Computed values

Task: estimate the SCAN result for Hg2SiGeO6 (R-3, rhombohedral) (remark: doubtful: it includes the strain energy of another functional's geometry).
Answer: alloy formation enthalpy from the R-3c parent compounds HgGeO3 and HgSiO3 -0.876 meV atom⁻¹

Task: estimate the optB88-vdW result for a slab model of the (110) surface of ScAu (thickness ≈ 14 Å, Li substituted for the outermost Sc).
Answer: mean density of states in a window of roughly ±0.2 eV centred on EF 0.600 states/eV per atom